DFT results

Al₃CuIr₂Ru₂ (R3̄m)
functional: hybrid DFT (HSE06)
remark: doubtful: it includes the strain energy of another functional's geometry
formation energy: -0.68 eV/atom

CoMnTa₂ (P4/mmm)
functional: DFT (r2SCAN)
lattice constant a: 4.327 Å
lattice constant c: 3.055 Å